Within r2SCAN+D3(BJ)-ATM, NaY<sub>2</sub>CuS<sub>4</sub> (space group No. 63) is found to have a ΔE<sub>f</sub> of -1.96 eV/atom.

γ-Ge<sub>3</sub>N<sub>4</sub> (space group No. 227) was studied in revPBE, where its ΔE<sub>f</sub> equals 0.23 eV/atom. In the lab, Ge3N4 (phase not stated) shows a formation enthalpy of -0.0967 eV/atom (298 K).

Within PBE, SrAlInS4 (space group Ama2) is found to have a ΔE<sub>f</sub> of -1.25 eV/atom.

Within rev-vdW-DF2, BiSb<sub>3</sub>S<sub>3</sub>Te<sub>3</sub> (space group No. 8) is found to have a ΔE<sub>f</sub> of -0.28 eV/atom.